Simulation summary

formula, system, method, remark, thermochemical threshold energy at 0 K [eV]
the gas-phase dissociative electron attachment e⁻ + AlCl2(OSiMe3) → AlCl2⁻ + OSiMe3, -, ωB97M-V//ωB97X-D3(BJ), not checked against measurements, 3.32
gas-phase ion-pair formation e⁻ + 1-C6H12 → CH3CH2CH2CHCHCH2⁺ + H⁻ + e⁻, parent molecule: 1-hexene, PBE0-D3(BJ)//ωB97X-D3(BJ), not checked against measurements, 10.08
the gas-phase dissociative electron attachment e⁻ + GeMe2Cl → GeMe2 + Cl⁻, -, CCSD(T)//ωB97X-D3(BJ), not checked against measurements; a structure keeps a stray imaginary mode, -0.43
dissociative electron attachment to gas-phase SiHBrI yielding H⁻ and SiBrI, -, CCSD(T)//ωB97X-D3(BJ), not checked against measurements, 1.34
the gas-phase dissociative ionization e⁻ + SnF(dmamp) → SnF + dmamp⁺ (rearranged) + 2 e⁻, dmamp: 1-dimethylamino-2-methyl-2-propoxo, PBE0-D3(BJ)//ωB97X-D3(BJ), not checked against measurements, 8.94
gas-phase ion-pair formation e⁻ + Al(NMe2) → Al⁺ + NMe2⁻ + e⁻, -, B2GP-PLYP-D3(BJ)//ωB97X-D3(BJ), not checked against measurements, 9.19
gas-phase dissociative ionization e⁻ + IrCp(CO)(NH3) → Ir(CO)(NH3)⁺ + Cp + 2 e⁻, -, ωB97M-V//ωB97X-D3(BJ), not checked against measurements, 10.29
gas-phase ion-pair formation e⁻ + Co(NH2)(chd) → Co(NH2)⁻ + chd⁺ + e⁻, "chd: 1,3-cyclohexadiene", PBE0-D3(BJ)//ωB97X-D3(BJ), not checked against measurements; a ground state's spin is unsure, 8.79
the gas-phase ion-pair formation e⁻ + Hdmamp → CH3C(CH2)(CH3)OH⁺ (rearranged) + NMe2⁻ + e⁻, parent molecule: 1-dimethylamino-2-methyl-2-propanol, PBE0-D3(BJ)//ωB97X-D3(BJ), not checked against measurements, 8.60
"e + IrOCl → Cl + IrO+ + 2e (dissociative ionization, gas phase)", -, r²SCAN-D4//ωB97X-D3(BJ), not checked against measurements, 13.46
dissociative electron attachment to gas-phase PFCl₂ yielding F⁻ and PCl₂, -, PBE0-D3(BJ)//ωB97X-D3(BJ), not checked against measurements, 1.60
gas-phase dissociative ionization e⁻ + AlMe2(vinyl) → AlMe2 + C2H3⁺ + 2 e⁻, -, ωB97M-V//ωB97X-D3(BJ), not checked against measurements, 12.46